Computed values

r²SCAN with semicore states gives an O atom (bonded to 4 In at 2.10 to 2.39 Å) in amorphous In-Zn oxide (In:Zn = 5:1) (defect-free, quenched sample 3) (remark: such values missed their lab check; a learned potential made the glass; the sign means little, as η is near 1) a C_Q(¹⁷O) of -1.40 MHz.
LAK on r²SCAN geometries predicts that an O atom (bonded to 3 In and 1 Ga at 1.90 to 2.28 Å) in amorphous In-Ga oxide (In:Ga = 1:2) (defect-free, quenched sample 7) (remark: such values missed their lab check; a learned potential made the glass) has a C_Q(¹⁷O) of 1.97 MHz.